Calculated properties

Calculations on an extra Cu atom in borophosphosilicate glass with three B and two P to 14 Si (charge 0, mean over cells) with DFT (r2SCAN) (remark: not checked against measurements; the glass is a bond-switching model) yield a migration barrier over 10 Å from the lowest-energy site of 1.15 eV.
Calculations on cobalt interstitial in amorphous InGaZnO4 (+2 charge state, average over supercells) with DFT (r2SCAN) (remark: not checked against measurements; a learned potential made the glass; an electronic state is unsure) yield a migration barrier over 10 Å from the lowest-energy site of 2.22 eV.
Calculations on potassium interstitial in amorphous In2O3 (+1 charge state, average over supercells) with r2SCAN+rVV10 on r2SCAN geometries (remark: not checked against measurements; a learned potential made the glass) yield a migration barrier over 10 Å from the lowest-energy site of 3.09 eV.
Calculations on an interstitial Ag impurity in a-Si:H with hydrogen concentration of 10 at.% (0 charge state, average over supercells) with DFT (r2SCAN) (remark: not checked against measurements; a learned potential made the glass; charge or spin leaves the guest in some cells; a saddle is unconfirmed) yield a migration barrier over 10 Å from the lowest-energy site of 1.40 eV.
Calculations on ruthenium interstitial in amorphous Zn2SiO4 (+2 charge state, average over supercells) with r2SCAN+rVV10 on r2SCAN geometries (remark: not checked against measurements; a learned potential made the glass; a lower path may be missing) yield a migration barrier over 10 Å from the lowest-energy site of 3.18 eV.
Calculations on nickel interstitial in amorphous CaMgSi2O6 (0 charge state, average over supercells) with PBEsol on r2SCAN geometries (remark: not checked against measurements; a learned potential made the glass) yield a migration barrier over 10 Å from the lowest-energy site of 1.90 eV.
Calculations on an extra Mo atom in amorphous Nb2O5 (charge 0, mean over cells) with DD-PBE0 on r2SCAN geometries (remark: not checked against measurements; a learned potential made the glass) yield a migration barrier over 10 Å from the lowest-energy site of 2.69 eV.
Calculations on one Zn atom dissolved in the fluorosilicate dielectric (SiOF) with 7% F (0 charge state, average over supercells) with PBEsol on r2SCAN geometries (remark: not checked against measurements; the glass is a bond-switching model) yield a migration barrier over 10 Å from the lowest-energy site of 0.86 eV.
Calculations on an extra In atom in borosilicate glass with four B to 15 Si (charge +1, mean over cells) with DD-PBE0 on r2SCAN geometries (remark: not checked against measurements; the glass is a bond-switching model) yield a migration barrier over 10 Å from the lowest-energy site of 0.79 eV.
With r2SCAN+rVV10 on r2SCAN geometries, we obtain for an extra Li atom in amorphous Na2Si2O5 (charge +1, mean over cells) (remark: not checked against measurements; a learned potential made the glass) a migration barrier over 10 Å from the lowest-energy site of 1.25 eV.
With PBEsol on r2SCAN geometries, we obtain for one additional Zn atom in an amorphous SiOₓ network with x = 1.5 (0 charge state, average over supercells) (remark: not checked against measurements; the glass is a bond-switching model) a migration barrier over 10 Å from the lowest-energy site of 1.10 eV.
With DFT (r2SCAN), we obtain for an additional Ru atom in phosphosilicate glass (PSG) containing one P atom for every eight Si atoms (+1 charge state, average over supercells) (remark: not checked against measurements; the glass is a bond-switching model) a migration barrier over 10 Å from the lowest-energy site of 1.05 eV.
With DD-PBE0 on r2SCAN geometries, we obtain for tin interstitial in amorphous Si3N4 (0 charge state, average over supercells) (remark: not checked against measurements; a learned potential made the glass; the guest binds to a flaw of the glass in some cells; may be too low, as a lower state was found; an electronic state is unsure; a lower path may be missing) a migration barrier over 10 Å from the lowest-energy site of 6.04 eV.
Calculations on a single K impurity in hydrogenated a-SiC with 42% H (+1 charge state, average over supercells) with PBEsol on r2SCAN geometries (remark: not checked against measurements; the glass is a bond-switching model) yield a migration barrier over 10 Å from the lowest-energy site of 1.49 eV.
Calculations on molybdenum interstitial in amorphous Zr2Al2O7 (+3 charge state, average over supercells) with DFT (r2SCAN) (remark: not checked against measurements; a learned potential made the glass; a lower path may be missing; a saddle is unconfirmed) yield a migration barrier over 10 Å from the lowest-energy site of 5.87 eV.
Calculations on a single Zn impurity in hydrogenated a-SiC with 42% H (0 charge state, average over supercells) with PBEsol on r2SCAN geometries (remark: not checked against measurements; the glass is a bond-switching model) yield a migration barrier over 10 Å from the lowest-energy site of 1.93 eV.
With r2SCAN+rVV10 on r2SCAN geometries, we obtain for sodium interstitial in amorphous AlN (+1 charge state, average over supercells) (remark: not checked against measurements; a learned potential made the glass; a lower path may be missing) a migration barrier over 10 Å from the lowest-energy site of 3.22 eV.
Calculations on an extra In atom in amorphous SiO2 of low density (charge +1, mean over cells) with DD-PBE0 on r2SCAN geometries (remark: not checked against measurements; the glass is a bond-switching model) yield a migration barrier over 10 Å from the lowest-energy site of 0.32 eV.
With DD-PBE0 on r2SCAN geometries, we obtain for an additional Mg atom in phosphosilicate glass (PSG) containing one P atom for every eight Si atoms (0 charge state, average over supercells) (remark: not checked against measurements; the glass is a bond-switching model; a lower path may be missing) a migration barrier over 10 Å from the lowest-energy site of 3.21 eV.
Calculations on an extra Rb atom in amorphous SiO2 (charge +1, mean over cells) with PBEsol on r2SCAN geometries (remark: the same calculation in r2SCAN missed its lab check; a learned potential made the glass) yield a migration barrier over 10 Å from the lowest-energy site of 0.95 eV.
Calculations on an extra Mn atom in amorphous SiO2 (charge +1, mean over cells) with DD-PBE0 on r2SCAN geometries (remark: the same calculation in r2SCAN missed its lab check; a learned potential made the glass) yield a migration barrier over 10 Å from the lowest-energy site of 0.65 eV.
With DFT (r2SCAN), we obtain for an added Bi atom in organosilicate glass (SiCOH), methyl-to-silicon ratio 2:3 (0 charge state, average over supercells) (remark: not checked against measurements; the glass is a bond-switching model) a migration barrier over 10 Å from the lowest-energy site of 1.20 eV.
Calculations on an added K atom in organosilicate glass (SiCOH), methyl-to-silicon ratio 2:3 (+1 charge state, average over supercells) with DD-PBE0 on r2SCAN geometries (remark: not checked against measurements; the glass is a bond-switching model) yield a migration barrier over 10 Å from the lowest-energy site of 0.85 eV.
With HSE06 on r2SCAN geometries, we obtain for potassium interstitial in amorphous Y2O3 (+1 charge state, average over supercells) (remark: not checked against measurements; a learned potential made the glass) a migration barrier over 10 Å from the lowest-energy site of 3.27 eV.
With DD-PBE0 on r2SCAN geometries, we obtain for one Rh atom dissolved in the fluorosilicate dielectric (SiOF) with 7% F (+1 charge state, average over supercells) (remark: not checked against measurements; the glass is a bond-switching model) a migration barrier over 10 Å from the lowest-energy site of 0.51 eV.
With DFT (r2SCAN), we obtain for scandium interstitial in amorphous InGaZnO4 (+3 charge state, average over supercells) (remark: not checked against measurements; a learned potential made the glass; a lower path may be missing) a migration barrier over 10 Å from the lowest-energy site of 3.10 eV.
Calculations on an extra Al atom in amorphous SiOCN with 11% H (charge +1, mean over cells) with r2SCAN+rVV10 on r2SCAN geometries (remark: not checked against measurements; the glass is a bond-switching model) yield a migration barrier over 10 Å from the lowest-energy site of 3.00 eV.
With PBEsol on r2SCAN geometries, we obtain for an extra Zn atom in amorphous In2O3 (charge +2, mean over cells) (remark: not checked against measurements; a learned potential made the glass; a lower path may be missing) a migration barrier over 10 Å from the lowest-energy site of 1.87 eV.
Calculations on a single Ru interstitial in amorphous SiO2 containing one OH group for every six Si atoms (0 charge state, average over supercells) with HSE06 on r2SCAN geometries (remark: not checked against measurements; the glass is a bond-switching model; a lower path may be missing) yield a migration barrier over 10 Å from the lowest-energy site of 2.15 eV.
With DFT (r2SCAN), we obtain for ruthenium interstitial in amorphous ZrO2 (+2 charge state, average over supercells) (remark: not checked against measurements; a learned potential made the glass; an electronic state is unsure; a lower path may be missing) a migration barrier over 10 Å from the lowest-energy site of 3.75 eV.
With r2SCAN+rVV10 on r2SCAN geometries, we obtain for an extra Mo atom in amorphous InGaZnO4 (charge +5, mean over cells) (remark: not checked against measurements; a learned potential made the glass; charge or spin leaves the guest in some cells; a saddle is unconfirmed; a lower path may be missing) a migration barrier over 10 Å from the lowest-energy site of 6.93 eV.
Calculations on one additional Na atom in an amorphous SiOₓ network with x = 1.5 (+1 charge state, average over supercells) with DFT (r2SCAN) (remark: not checked against measurements; the glass is a bond-switching model) yield a migration barrier over 10 Å from the lowest-energy site of 0.43 eV.